First-principles data

When TaS3 (No. 11) (at T = 600 K) is calculated with r²SCAN+rVV10, the frequency below which heat is carried in 100 nm grains (50%) is 45 cm-1 and the frequency below which heat is carried in 100 nm grains (90%) is 221 cm-1. We ran r2SCAN meta-GGA on GaSiO3 (No. 162) (at T = 600 K) and found that its frequency below which heat is carried in 100 nm grains (50%) is 107 cm-1 and its frequency below which heat is carried in 100 nm grains (90%) is 400 cm-1. When Y3AuS6 (No. 2) (at T = 300 K) is calculated with r2SCAN meta-GGA, the frequency below which heat is carried in 100 nm grains (50%) is 60 cm-1 and the frequency below which heat is carried in 100 nm grains (90%) is 139 cm-1. When kyawthuite (BiSbO4) (No. 15) (at T = 600 K) is calculated with r2SCAN meta-GGA, the frequency below which heat is carried in 100 nm grains (50%) is 74 cm-1 and the frequency below which heat is carried in 100 nm grains (90%) is 289 cm-1. When Al2CrS4 (No. 2) (at T = 300 K) is calculated with r2SCAN meta-GGA, the frequency below which heat is carried in 100 nm grains (50%) is 132 cm-1 and the frequency below which heat is carried in 100 nm grains (90%) is 297 cm-1. When ScGaS3 (No. 62) (at T = 300 K) is calculated with r2SCAN meta-GGA, the frequency below which heat is carried in 100 nm grains (50%) is 66 cm-1 and the frequency below which heat is carried in 100 nm grains (90%) is 148 cm-1. When Ce3BeCrS7 (No. 173) (at T = 600 K) is calculated with r2SCAN meta-GGA, the frequency below which heat is carried in 100 nm grains (50%) is 42 cm-1 and the frequency below which heat is carried in 100 nm grains (90%) is 167 cm-1. When BaCu4TiO(PO4)4 (P4212) (at 600 K) is calculated with r2SCAN meta-GGA, the frequency below which heat is carried in 100 nm grains (50%) is 56 cm-1 and the frequency below which heat is carried in 100 nm grains (90%) is 312 cm-1. We ran r²SCAN+rVV10 on Y2TeSe2 (No. 71) (at T = 300 K) and found that its frequency below which heat is carried in 100 nm grains (50%) is 74 cm-1 and its frequency below which heat is carried in 100 nm grains (90%) is 164 cm-1. We ran r²SCAN+U on hexagonal FeInO3 (No. 194) (at T = 300 K) and found that its frequency below which heat is carried in 100 nm grains (50%) is 133 cm-1 and its frequency below which heat is carried in 100 nm grains (90%) is 275 cm-1. We ran r²SCAN+U on SrCo2V2O8 (No. 110) (at T = 300 K) and found that its frequency below which heat is carried in 100 nm grains (50%) is 51 cm-1 and its frequency below which heat is carried in 100 nm grains (90%) is 266 cm-1. When ordered inverse spinel MgGa2O4 (No. 91) (at T = 600 K) is calculated with r2SCAN meta-GGA, the frequency below which heat is carried in 100 nm grains (50%) is 94 cm-1 and the frequency below which heat is carried in 100 nm grains (90%) is 204 cm-1. When RbPt(SO4)2 (No. 2) (at T = 300 K) is calculated with r2SCAN meta-GGA, the frequency below which heat is carried in 100 nm grains (50%) is 51 cm-1 and the frequency below which heat is carried in 100 nm grains (90%) is 398 cm-1. We ran r²SCAN+rVV10 on Sr6N2Te3 (No. 167) (at T = 600 K) and found that its frequency below which heat is carried in 100 nm grains (50%) is 43 cm-1 and its frequency below which heat is carried in 100 nm grains (90%) is 149 cm-1. We ran r²SCAN+U on Ba2FeNbO6 (Fm-3m) (at 600 K) and found that its frequency below which heat is carried in 100 nm grains (50%) is 108 cm-1 and its frequency below which heat is carried in 100 nm grains (90%) is 320 cm-1. We ran r²SCAN+U on CoCr(BO3)2 (R-3) (at 300 K) and found that its frequency below which heat is carried in 100 nm grains (50%) is 185 cm-1 and its frequency below which heat is carried in 100 nm grains (90%) is 332 cm-1. When Mg3TeSe2 (No. 9) (at T = 300 K) is calculated with r²SCAN+rVV10, the frequency below which heat is carried in 100 nm grains (50%) is 54 cm-1 and the frequency below which heat is carried in 100 nm grains (90%) is 107 cm-1. When ordered Sn0.25Ge0.25Si0.5 (No. 122) (at T = 300 K) is calculated with r2SCAN meta-GGA, the frequency below which heat is carried in 100 nm grains (50%) is 84 cm-1 and the frequency below which heat is carried in 100 nm grains (90%) is 140 cm-1. We ran r²SCAN+rVV10 on CaCd2Sb2 (No. 164) (at T = 300 K) and found that its frequency below which heat is carried in 100 nm grains (50%) is 37 cm-1 and its frequency below which heat is carried in 100 nm grains (90%) is 112 cm-1. When Ba2SrAl2As4 (C2/m) (at 600 K) is calculated with r²SCAN+rVV10, the frequency below which heat is carried in 100 nm grains (50%) is 51 cm-1 and the frequency below which heat is carried in 100 nm grains (90%) is 136 cm-1. When KAlSiS4 (No. 82) (at T = 300 K) is calculated with r²SCAN+rVV10, the frequency below which heat is carried in 100 nm grains (50%) is 81 cm-1 and the frequency below which heat is carried in 100 nm grains (90%) is 337 cm-1. We ran r2SCAN meta-GGA on huntite-type TbAl3(BO3)4 (at T = 600 K) and found that its frequency below which heat is carried in 100 nm grains (50%) is 142 cm-1 and its frequency below which heat is carried in 100 nm grains (90%) is 380 cm-1. We ran r2SCAN meta-GGA on Mg3IrO6 (R-3) (at 300 K) and found that its frequency below which heat is carried in 100 nm grains (50%) is 77 cm-1 and its frequency below which heat is carried in 100 nm grains (90%) is 247 cm-1. When ZrF4 (No. 14) (at T = 300 K) is calculated with r2SCAN meta-GGA, the frequency below which heat is carried in 100 nm grains (50%) is 75 cm-1 and the frequency below which heat is carried in 100 nm grains (90%) is 210 cm-1.